DFT results

an O vacancy with added 2 F near the interface of amorphous HfO2 on amorphous InGaZnO4 (2.0 Å into the amorphous InGaZnO4 from interface 2) was studied in r²SCAN (remark: one site in one model; a nearby site is lower; a lower state of another sort isn't counted; a lower structure may be missing; the defect moves or rebonds away from this site; not checked against measurements), where its binding energy (positive if bound) relative to 2 separate atoms of interstitial F 5.0 Å into the amorphous InGaZnO4 (Fermi level at the VBM of amorphous InGaZnO4) equals 3.28 eV and its binding energy (positive if bound) relative to 2 separate atoms of interstitial F 5.0 Å into the amorphous InGaZnO4 (Fermi level at mid-gap of amorphous InGaZnO4) equals 1.77 eV.